Calculated properties

compound	symmetry	functional	remark	energy of formation [eV/atom]
Rh2SmGe2	I4/mmm	r²SCAN	doubtful: it includes the strain energy of another functional's geometry	-0.9
Sc5PS4	Immm	r2SCAN-L	doubtful: it includes the strain energy of another functional's geometry	-2.0
In6CuSb2	P-62m	GGA-PBEsol	-	0.0
TiWHf2C4	R3m	PET-OMat-S (machine-learned potential)	-	-0.7
Ti2CAs	R-3m	r2SCAN+SOC	doubtful: it includes the strain energy of another functional's geometry	-1.0
Al2Zr3Hf	P-3m1	GGA-PBEsol	-	-0.3
GeBiGaTe4	R3m	LDA	doubtful: it includes the strain energy of another functional's geometry	-0.1
Ti3Se	Cmcm	HSE	doubtful: it includes the strain energy of another functional's geometry	-0.7
Ag2Cu3Sc	R3m	MS-PBEl	doubtful: it includes the strain energy of another functional's geometry	-0.2
BaIn2O4	Fd-3m	MS-B86bl	-	-1.8
In4AlCu3Ni2	Cm	MACE-MPA-0 (machine-learned potential)	-	-0.1
BiInRb2I6	Fm-3m	HSE	-	-1.0
Al3Ga2N5	C2/m	PET-OMat-S (machine-learned potential)	-	-0.8
PbCd2HgSe4	I-42m	SOGGA	-	-0.3
Ga4Mn2Sc	I4/mmm	GGA-PBEsol	-	-0.3
Mn16SiGe	C2/m	r2SCAN+rVV10	doubtful: a missing or small moment may come from starting with too little spin, or none	0.3
Na2ReI6	P-31m	r2SCAN+rVV10	not the ground state	-0.9
GaPdNb	I4mm	GGA-PBEsol	-	-0.5
chalcopyrite MgSnAs2	I-42d	PET-OMAD-S (machine-learned potential)	-	-0.3
WNb2SiGe	Pmc21	GGA-PBEsol	-	-0.4
NbAs2	C2/m	LDA	doubtful: it includes the strain energy of another functional's geometry	-0.6
Au3Yb	Pmmn	MS-PBEl	doubtful: it includes the strain energy of another functional's geometry	-0.7
Cu2STe	P4mm	PET-OMat-S (machine-learned potential)	doubtful: it includes the strain energy of another functional's geometry	-0.1
PdRh4Ta5	P4/mmm	MACE-MPA-0 (machine-learned potential)	-	-0.4
Bi2ZnO6	P-31m	SevenNet-0 (machine-learned potential)	-	-0.9
Mg8SiGe3	Pm-3m	GGA-PBEsol	-	-0.3
WTaSi	P-62m	r2SCAN-L	-	-0.4
Bi3Ir4SbSe4	R3	HSE	-	-0.5
vacancy-ordered double perovskite SnRb2Br6	Fm-3m	r2SCAN+D3(BJ)-ATM	-	-1.6
Ge2C3	Cm	r²SCAN	-	0.6
Mo2SSeTe2	C2/m	PET-MAD-S 1.6+D3(BJ) (machine-learned potential)	-	-0.6
LaPdGa	P-6m2	WC	-	-0.8